DFT results

wurtzite aluminum nitride, Hf(Al)-V(N) pair, charge +1, spin 1/2, about Cs symmetry, nucleus: N with 4 Al at 1.87 to 1.90 Å, 3.61 Å from the atom with the most spin, mean of 2 alike by HSE => ¹⁴N HFC principal value Aii (lowest in magnitude) 14.1 MHz, ¹⁴N HFC principal value Aii (second largest in magnitude) 14.3 MHz, A(¹⁴N) principal value (largest in magnitude) 22.8 MHz, core polarisation term of the ¹⁴N isotropic HFCC -2.55 MHz
h-BN in P63/mmc, N on B's site next to a vacancy of B, at the measured lattice, charge -2, spin 1/2, about C1 symmetry, nucleus: N with 1 N at 1.42 Å and 2 B at 1.46 to 1.52 Å, 1.42 Å from the atom with the most spin by HSE => ¹⁴N HFC principal value Aii (lowest in magnitude) -0.01 MHz, ¹⁴N HFC principal value Aii (second largest in magnitude) -5.25 MHz, A(¹⁴N) principal value (largest in magnitude) -5.69 MHz, core polarisation term of the ¹⁴N isotropic HFCC -0.72 MHz
wurtzite gallium nitride, Al(Ga)-B(Ga) pair, charge +1, spin 1/2, about Cs symmetry, nucleus: N with 1 Al at 1.89 Å and 3 Ga at 1.95 to 1.96 Å, 2.89 Å from the atom with the most spin by HSE => ¹⁴N HFC principal value Aii (lowest in magnitude) 2.04 MHz, ¹⁴N HFC principal value Aii (second largest in magnitude) 2.07 MHz, A(¹⁴N) principal value (largest in magnitude) 9.24 MHz, core polarisation term of the ¹⁴N isotropic HFCC -2.23 MHz